We ran optB88-vdW//rev-vdW-DF2 on breakdown of Ir(CH$_{2}$CHCH$_{2}$)(CO) already adsorbed on iridium (111) into Ir(CH$_{2}$CHCH$_{2}$)* and CO* (remark: this method puts whole depositions too far uphill) and found that its ΔE$_{rxn}$ (species adsorbed separately) is -0.18 eV.
When the reaction Mo(C$_{6}$H$_{6}$)* → Mo* + C$_{6}$H$_{6}$* on Si-terminated Mo$_{3}$Si(110) is calculated with rev-vdW-DF2 (remark: this method puts whole depositions too far uphill), the ΔE$_{rxn}$ (species adsorbed separately) is 1.83 eV.
We ran rev-vdW-DF2 on the surface reaction BH$_{2}$OC(CH$_{3}$)(CHC(CH$_{3}$)(O))_ads → acac_ads + BH$_{2}$_ads on Ni(111) (acac: acetylacetonate) (remark: not checked against measurements) and found that its ΔE$_{rxn}$ (species adsorbed separately) is 0.32 eV.
When the reaction Ti-O + H2 → Ti-H + H-O of one molecule with one Ti-O bond in glassy TiO$_{2}$ (single 1.87 Å bond picked for low TS energy, attacked Ti 5-fold coordinated by O, leaving O 3-fold coordinated by Ti with its other bonds at 101° and 124° to this one) is calculated with r²SCAN+rVV10 (remark: this method missed its lab check on reaction energies; a learned potential made the glass; other bonds change too; the search is unsure in glasses with a metal; reducing the cations instead may be far more favourable; the attacked bond doesn't fully break), the product-state energy with the free molecule plus empty glass as the zero of energy (negative = more stable) is 0.76 eV.
We ran RPBE//rev-vdW-DF2 on MoO(N(CH$_{3}$)$_{2}$)* → MoO* + N(CH$_{3}$)$_{2}$* on the Mo(321) surface (remark: this method puts whole depositions too far uphill) and found that its ΔE$_{rxn}$ (species adsorbed separately) is -0.71 eV.
When NH$_{2}$* → NH* + H* on the Si-terminated C54-TiSi$_{2}$(111) surface is calculated with rev-vdW-DF2 (remark: not checked against measurements), the ΔE$_{rxn}$ (species adsorbed separately) is 0.02 eV.
When the etch step *RuOCl2 + *Cl → RuOCl3(g) (the Ru is an adatom, and takes Cl from the terrace) on Ru(0001) at a terrace loading of 6.0 Cl/nm² (in-plane supercell area: 1.01 nm2) is calculated with rev-vdW-DF2//r²SCAN+rVV10 (remark: not checked against measurements; the open-shell product is less sure), the reaction energy including product desorption is 4.11 eV, the ΔE$_{des}$ of the gaseous product is 3.98 eV and the E$_{des}$ of the product from its lowest-energy adsorbed state found is 4.36 eV.
When the reaction AlH(N(CH3)2)2* → AlH(N(CH3)2)* + N(CH3)2* on Al/Sc-terminated Al3Sc(111) is calculated with optB88-vdW//rev-vdW-DF2 (remark: this method puts whole depositions too far uphill), the ΔE$_{rxn}$ (species adsorbed separately) is 0.22 eV.
When the etch step (*Si)3SiF + F(g) → (*Si)2SiF2 + *Si• (F• breaking the Si-Si back bond) on Si(111):F with one F per top Si (in-plane supercell area: 1.15 nm2) is calculated with rev-vdW-DF2//r²SCAN+rVV10 (remark: not checked against measurements; its electronic state is in doubt), the E(product) − E(separated reactants) is -3.71 eV.
When the reaction O-[C8H11O2Si]* + MoCl5 → O-MoCl4* + [C8H11O2Si]Cl at a full inhibitor layer of trimethoxy(phenyl)silane (bound by SiPh(OMe)3 + H* → SiC8H11O2* + CH4O; 2.1 per nm²) on amorphous SiO$_{2}$ with 4.1×10¹⁴ OH/cm² (1.45 nm² periodic slab model) is calculated with rev-vdW-DF2//r²SCAN+rVV10 (remark: not checked against measurements; one patch of a glass that a learned potential made; the slab has a lower form), the energy of the adsorbed products relative to the separated reactants is -0.26 eV and the reaction energy from the separated reactants to the separated products is 0.40 eV.
When the reaction [C5H7O2]* + AlMe2(OiPr) → Me* + [C5H7O2]AlMe(OiPr)* (AlMe2(OiPr) = isopropoxodimethylaluminium) at a full inhibitor layer of acetylacetone (enol) (bound by Hacac → C5H7O2* + ½ H2; 2.7 per nm²) on bare W(110) (1.48 nm² cell) is calculated with r²SCAN+rVV10 (remark: not checked against measurements), the energy of the adsorbed products relative to the separated reactants is -0.69 eV.
When dissociation of adsorbed CH$_{2}$CH into adsorbed CH$_{2}$C and an adsorbed H atom on Al-terminated γ-TiAl(110) is calculated with r²SCAN+rVV10//rev-vdW-DF2 (remark: not checked against measurements; the slab's lower magnetic state isn't used), the ΔE$_{rxn}$ (species adsorbed separately) is -0.48 eV.